RPBE//r²SCAN+rVV10 gives the reaction O-BCl2* + H → O-BCl* + HCl (ligand's removal by a hydrogen atom; following O-H* + BCl3 → O-BCl2* + HCl; the grafted B is bonded to one O of the surface) on low-cristobalite SiO2(101) with 4.9 single silanol groups per square nanometre (surface supercell of 1.63 nm²) (remark: not checked against measurements) an E_a from the adsorbed state of 0.66 eV, an E_TS − E(separated reactants) of 0.73 eV, a reverse barrier height with respect to the products in their adsorbed state of 0.51 eV and an energetic span δE, max(E_j − E_i) with state j after state i, desorption included of 0.73 eV.
HSE06-D3(BJ)//r²SCAN+rVV10 with a ωB97M-V cluster correction gives the etch step (*Si)3Si• + NF3(g) → (*Si)3SiF + NF2(g) (the dangling bond taking F from NF3) on mono-F-terminated Si(111), one F per top-layer Si (cell area 1.15 nm²) (remark: r2SCAN+rVV10 missed its lab check on barriers; semilocal DFT tends to lower or remove radicals' barriers) an E_a from the adsorbed state of 0.38 eV, an E_TS − E_separated reactants of 0.25 eV, an energy barrier of the back reaction from the adsorbed products of 3.56 eV and a highest overall barrier between any state and a later state, with the desorption step counted of 0.38 eV.